Computed values

Compound; Case; Method; Remark; Intrinsic coercive field for forward switching, from the steepest slope of the energy path [MV/cm]; Ideal coercive field from the steepest point of the switching energy profile, backward [MV/cm]
charge-compensated Ga/Sc co-doped polar orthorhombic ZrO₂ (Pca2_1) with Ga on 3.12% and Sc on 3.12% of cation sites and vacancies on 1.56% of O sites; stress-free, one quasi-random Zr30GaScO63 cell, uniform polarization reversal through the tetragonal structure; PBEsol; "the same calculation in r2SCAN+rVV10 missed its lab check; real films switch at far lower fields"; 7.2; 5.1
wurtzite AlN with 25% Sc on the cation sublattice; (0001) film at -2% biaxial strain, one quasi-random Al36Sc12N48 cell, uniform polarization reversal through the layered hexagonal structure; LDA; "the same calculation in r2SCAN+rVV10 missed its lab check; real films switch at far lower fields"; 33.9; 33.5
polar Pca2₁ phase of ZrO₂ with 3.12 cat.% Y and 3.12 cat.% Ta; stress-free, one quasi-random Zr30YTaO64 cell, uniform polarization reversal with oxygen crossing the cation planes, through Pbcm; LDA; "the same calculation in r2SCAN+rVV10 missed its lab check; real films switch at far lower fields"; 14.6; 14.9
polar orthorhombic HfO₂ (S.G. 29, Pca21), 3.12% O site vacancies, uncompensated; (111) film at -2% biaxial strain, Hf32O62 cell, uniform polarization reversal with oxygen crossing the cation planes, through Pbcm; r²SCAN+rVV10; "this method missed its lab check; real films switch at far lower fields"; 15.0; 15.0
polar o-phase of Hf₀.₅Zr₀.₅O₂ (Pca2₁); (001) film at 0% biaxial strain, one quasi-random Hf16Zr16O64 cell, uniform polarization reversal with oxygen crossing the cation planes, through Pbcm; LDA; "the same calculation in r2SCAN+rVV10 missed its lab check; real films switch at far lower fields"; 16.5; 16.5
Ge-doped polar orthorhombic ZrO₂ (Pca2₁) with Ge on 6.25% of cation sites; stress-free, one quasi-random Zr30Ge2O64 cell, uniform polarization reversal through the tetragonal structure; r2SCAN; "the same calculation in r2SCAN+rVV10 missed its lab check; real films switch at far lower fields"; 8.6; 6.9
polar Pca2₁ phase of Hf₀.₅Zr₀.₅O₂ with 12.5 cat.% In and 12.5 cat.% Ta; stress-free, one quasi-random Hf12Zr12In4Ta4O64 cell, uniform polarization reversal through the tetragonal structure; r2SCAN; "the same calculation in r2SCAN+rVV10 missed its lab check; real films switch at far lower fields"; 12.0; 11.7
polar orthorhombic (Pca21) Hf0.5Zr0.5O2 with Al on 6.25% of the cation sites and compensating vacancies on 1.56% of the O sites; (001) film at -2% biaxial strain, one quasi-random Hf15Zr15Al2O63 cell, uniform polarization reversal with oxygen crossing the cation planes, through Pbcm; PBEsol; "the same calculation in r2SCAN+rVV10 missed its lab check; real films switch at far lower fields"; 16.4; 13.2
Si-doped polar orthorhombic HfO₂ (Pca2₁) with Si on 6.25% of cation sites; (111) film at +1% biaxial strain, one quasi-random Hf30Si2O64 cell, uniform polarization reversal with oxygen crossing the cation planes, through Pbcm; LDA; "the same calculation in r2SCAN+rVV10 missed its lab check; real films switch at far lower fields"; 21.5; 22.7
polar orthorhombic (Pca21) HfO2 with Y on 6.25% of the cation sites, Ti on 3.12% of the cation sites and compensating vacancies on 1.56% of the O sites; stress-free, one quasi-random Hf29Y2TiO63 cell, uniform polarization reversal through the tetragonal structure; r2SCAN; "the same calculation in r2SCAN+rVV10 missed its lab check; the tetragonal structure is distorted; real films switch at far lower fields"; 13.9; 17.2
polar o-phase of ZrO₂ (Pca2₁); (111) film at -1% biaxial strain, uniform polarization reversal with oxygen crossing the cation planes, through Pbcm; LDA; "the same calculation in r2SCAN+rVV10 missed its lab check; real films switch at far lower fields"; 14.2; 14.2
polar orthorhombic (Pca21) ZrO2 with Sc on 6.25% of the cation sites and compensating vacancies on 1.56% of the O sites; (111) film at -1% biaxial strain, one quasi-random Zr30Sc2O63 cell, uniform polarization reversal with oxygen crossing the cation planes, through Pbcm; r2SCAN; "the same calculation in r2SCAN+rVV10 missed its lab check; real films switch at far lower fields"; 15.3; 14.7